Calculated properties

formula	case	method	remark	result
amorphous HfO$_{2}$ surface bearing 6.7 OH groups per nm²	trimethylindium adsorbed, 1.19 nm² supercell	transition-state theory on r2SCAN+rVV10	not checked against measurements; one patch of a glass that a learned potential made	Arrhenius E$_{a}$ for molecular desorption at 250 °C 1.16 eV; lg(A/s⁻¹) for desorption of the undissociated molecule, T = 250 °C 18.3; log10 of the first-order rate constant for molecular desorption in s⁻¹ at 150 °C 4.5; log10 of the first-order rate constant for molecular desorption in s⁻¹ at 250 °C 7.1; log10 of the first-order rate constant for molecular desorption in s⁻¹ at 350 °C 8.9; log10 of the first-order rate constant for molecular desorption in s⁻¹ at 450 °C 10.2
clean ruthenium (0001) surface	MoCl5 adsorbed on a full inhibitor layer of acetic acid (bound by AcOH → C2H3O2* + ½ H2; 7.6 per nm²), 1.57 nm² supercell	transition-state theory on rev-vdW-DF2//r2SCAN+rVV10	not checked against measurements; each molecule is taken to wait as the bound ion; the adsorbed precursor is ionized, so this holds only at about one per cell; with estimated vibrations	Arrhenius E$_{a}$ for molecular desorption at 400 °C 1.21 eV; log10 of the first-order rate constant for molecular desorption in s⁻¹ at 250 °C 5.2; log10 of the first-order rate constant for molecular desorption in s⁻¹ at 400 °C 7.8; log10 of the first-order rate constant for molecular desorption in s⁻¹ at 550 °C 9.4